Computed values

tripotassium hydrogen diselenate [C2/c], (2 0 -1) slab, terminated by a half-occupied layer of H over O / r2SCAN / filled surface-state position with respect to the VB maximum: 0.64 eV / tensile surface stress τ averaged over in-plane directions: 0.3 N/m
lithium cesium sulfate [Pnma], N_O, Wyckoff 4c, x = 0.27, y = 0.25, z = 0.73, in the chemical potential limit that most favors the defect / r²SCAN with HSE06 band edges (remark: The perfect crystal gains by a distortion that a defect or a carrier set off in another calculation, so it is probably unstable at 0 K, and these numbers are for the undistorted form) / ΔH_f (E_F = E_VBM + E_g/2): 3.07 eV
Cu3VSe4 [P-43m], Br on Se's site / r²SCAN with HSE06 band edges / charge-state transition level (+1/0) referenced to the VBM: 0.67 eV / charge-state transition level (+1/0) under the CBM: 1.07 eV / charge-state transition level (0/−1) referenced to the VBM: 1.29 eV / charge-state transition level (0/−1) under the CBM: 0.44 eV
SrCa3Te4 [Cmmm], Ca_Sr, in the growth regime where the defect forms most readily / r²SCAN+rVV10 with HSE06 band edges / ΔE_f(q = 0) with the Fermi energy at the VBM: -0.06 eV
TbPtAl [Pnma], (1 0 0) slab, terminated by Tb over Al / r2SCAN / tensile surface stress τ averaged over in-plane directions: 1.5 N/m
GaAlP2 [R3m], (01-18) slab, terminated by GaAlP2 over GaAlP2, from the bulk band edges / HSE06 / E_vac − E_VBM: 5.93 eV
BaAg2GeS4 [I-42m], (1 0 0) slab, terminated by 2 S over BaAg2Ge / r2SCAN / surface energy: 0.35 J m⁻²
double perovskite Cs2NaErCl6, Va_Na / r²SCAN+rVV10 with HSE06 band edges (remark: further charges may be stable) / free-to-bound emission linewidth at 300 K (electron capture in charge state 0): 0.75 eV
Ba2Bi2O2Se3 [C2/m] / r²SCAN+rVV10 / shortest Bi–O distance: 2.08 Å / shortest Ba–O distance: 2.60 Å / shortest Bi–Se distance: 2.91 Å
tetragonal scheelite BVO, (1 1 2) slab, terminated by O over O, from the bulk band edges / r2SCAN / E_vac − E_CBM: 4.72 eV
Ba4FeTaO8 [Cmmm], (1 1 1) slab, terminated by O over 2 Ba, from the bulk band edges / HSE06 / E_vac − E_CBM: 1.12 eV
La2ScRhO6 [P21/c], (1 0 -1) slab, terminated by 2 O over O, from the bulk band edges / r2SCAN / E_vac − E_CBM: 2.40 eV
YWB4 [Pbam], (100) surface, ending in B (out of YWB) over B, YW (out of YWB), B, B, B, B, YWB, B, B, YWB and B, from the bulk band edges / r2SCAN / E_vac − E_VBM: 4.42 eV
AgCuInF6 [C2/c], (1 1 0) slab, terminated by CuF2 (out of CuInF3) over F, InF (out of CuInF3) and Ag2F4 / r2SCAN / surface energy: 0.47 J m⁻²
CsTa3O6(SeO3)2 [P-3m1], Mo_Ta, Wyckoff 2d, x = 1/3, y = 2/3, z = 0.3 / r²SCAN with HSE06 band edges (remark: further charges may be stable) / emission FWHM at 300 K for hole capture in charge state -2: 0.52 eV
TbHo3S6 [P21/m], Tb_i / r²SCAN with HSE06 band edges (remark: further charges may be stable; 4f levels left out) / charge-state transition level (+3/+2) referenced to the VBM: 1.55 eV / charge-state transition level (+3/+2) under the CBM: 0.34 eV / charge-state transition level (+2/+1) referenced to the VBM: 1.73 eV / charge-state transition level (+2/+1) under the CBM: 0.16 eV / charge-state transition level (+1/0) referenced to the VBM: 1.86 eV / charge-state transition level (+1/0) under the CBM: 0.04 eV
W3Al8 [C2/m], (401) surface, ending in W3Al8 over W3Al8 / r2SCAN / surface energy: 2.29 J m⁻²
hexagonal perovskite Ba5Nb4O15, (01-11) slab, terminated by BaO2 over O, from the bulk band edges / HSE06 / E_vac − E_CBM: 2.50 eV
brookite titania [Pbca], Cl_O, 8c site (0.18, 0.51, 0.35) / r²SCAN with HSE06 band edges (remark: further charges may be stable) / unpaired-electron count n_unp at a net charge of +1: 0.00 / unpaired-electron count n_unp at a net charge of 0: 1
CuZnF4 [C2/c], (1 1 0) slab, terminated by F over a half-occupied layer of Cu and F / r2SCAN / μ_loc (topmost Cu atoms): 0.74 μB
Cu2HgO4 [I41/amd], (1 0 5) slab, terminated by O over HgO (out of HgO3), 2 Cu (out of 3 Cu) and HgO3 and, on the other side, terminated by Cu (out of 3 Cu) over 2 O (out of HgO3) and Cu / r2SCAN / averaged surface energy E_surf: 0.72 J m⁻² / isotropic part of the mean tensile surface stress: -0.2 N/m
wurtzite indium(III) antimonide, C_Sb, in the growth regime where the defect forms most readily / r²SCAN+rVV10 with HSE06 band edges / ΔH_f (E_F = E_VBM + E_g/2): 2.82 eV
SiP2O7 [P63/m], N on O's site, site 2c at 1/3 2/3 0.25 / r²SCAN with HSE06 band edges / unpaired-electron count n_unp at a net charge of +1: 2 / unpaired-electron count n_unp at a net charge of 0: 1 / unpaired-electron count n_unp at a net charge of -1: 0.00
Ti3Sn7O20 [Cmmm], (0 1 0) slab, terminated by 5 O over Ti3Sn7O10, from the bulk band edges / HSE06 / E_vac − E_CBM: 4.95 eV